Simulation summary

Calculations on a chalcopyrite MgGeAs₂(110) slab with RPBE (remark: on (110), C next to Mg, H to As) yield an E_a(CH₄(g) dissociative adsorption, RPBE) of 1.944 eV, a RPBE transition-state energy for CH₄ dissociation of 1.94 eV and a DFT-RPBE energy of side-by-side CH₄ dissociation products of 1.37 eV.